Computed values

Calculations on a sheet of TiSn2S6 (space group C2/m) (1 layer) with PBE+D3(BJ) yield an energy of formation of -0.7 eV/atom.
Calculations on Mg2Cd2Zn2SO5 (space group Cm) with PBE+D3(BJ) yield an energy of mixing from MgCdZnO3 and MgCdZnS3 in the Cmc21 structure of 81.70 meV/atom.
Calculations on the (110) surface of CuTlSe2 (copper thallium selenide) (space group I-42d) (4.1 Å film) with revPBE yield an ionization energy of 4.7 eV.
With DFT-PBEsol, we obtain for the (110) surface of W6C5 (tungsten carbide) (space group C2/m) (8.7 Å film) a surface energy of 2.4 J/m2.
With DFT-PBE, we obtain for Y3TlZnAs3P (space group R3m) a volume of 32 Å³/atom.
With rVV10, we obtain for Si substituting for Zr in monoclinic ZrO2 (space group P21/c) (1 in 8) (remark: doubtful: it includes the strain energy of another functional's geometry) a substitution energy of 4.2 eV.
Calculations on the (001) surface of rock-salt silver chloride (8.4 Å film) with DFT-PBE yield a mean distance to the nearest neighbour of 2.780 Å, a distance between the film's outermost nuclei of 5.738 Å and a shortest distance between two atoms of 2.755 Å.
Calculations on the (100) surface of ordered TiGe0.5Si1.5 (space group C2) (6.3 Å film) with DFT (LDA) yield a density of states within about 0.2 eV of the Fermi level of 0.662 states/eV per atom.
Experiment gives AlN (P63mc) an ionisation energy of 9.5 eV (air-exposed epitaxial film, unchanged after sputter and anneal, synchrotron ARUPS). Calculations on the (10-10) surface of wurtzite aluminum nitride (10.8 Å film) with r2SCAN+D3(BJ) yield an ionization energy of 5.8 eV.
Experimentally, CdS (P63mc) has an electron affinity of 4.5 eV (approximate value). Calculations on the (110) surface of zinc-blende cadmium sulfide (12.4 Å film) with DFT-HSE06 yield an electron affinity of 4.1 eV.
With DFT-r2SCAN, we obtain for the (010) surface of In3NPAs (space group Cm) (4.0 Å film) a surface energy of 0.5 J/m2.
With DFT-r2SCAN, we obtain for the (110) surface of Heusler MnRh2Sn (8.8 Å film) a net moment of 1.2 μB/atom.
Calculations on FeCoSi4 (iron cobalt silicide) (space group R-3m) with DFT-PBE yield a density of states within about 0.4 eV of the Fermi level of 0.575 states/eV per atom.
Calculations on titanium orthosilicate (space group F-43m) with DFT-PBEsol yield a mean electronic relative permittivity of 2.597.
With PET-OMat-S (machine-learned potential), we obtain for silicon replacing gallium (SiGa) in InGaAl2O6 (indium gallium aluminum oxide) (space group R3) (1 in 4) a substitution energy of -0.5 eV.
Calculations on the (110) surface of rock-salt potassium chloride (space group Fm-3m) (9.0 Å film) with DFT-PBE yield a mean distance to the nearest neighbour of 3.079 Å, a distance between the film's outermost nuclei of 6.684 Å and a shortest distance between two atoms of 3.067 Å.